| compound | space group | system | functional | result |
|---|---|---|---|---|
| TiV$_{2}$Co$_{9}$ | P4/mmm | - | r2SCAN + spin-orbit coupling | μ$_{orb}$ of Ti (spins ∥ a) -0.013 μB |
| CsV$_{4}$S$_{8}$ | C2 | - | r2SCAN shifted to the HSE06 gap | real part of the refractive index at 589 nm with the electric field 6° off the a axis 2.01; b-axis refractive index at 589 nm 2.45; refractive index at 589 nm for light polarized nearly perpendicular to the ab plane 2.48 |
| SrTi$_{4}$(AsO$_{4}$)$_{6}$ | R-3 | temperature: 300 K | r2SCAN meta-GGA | wavenumber below which vibrational modes carry 50% of the heat current 67 cm-1; wavenumber below which vibrational modes carry 90% of the heat current 282 cm-1 |
| ScRhSi$_{2}$ | Pnma | electrons as charge carriers | HSE06 + spin-orbit coupling | thermopower at 600 K for a doping level of 1e+18 cm⁻³ 4 uV/K; thermopower at 600 K for a doping level of 1e+19 cm⁻³ 4 uV/K; thermopower at 600 K for a doping level of 1e+20 cm⁻³ 4 uV/K |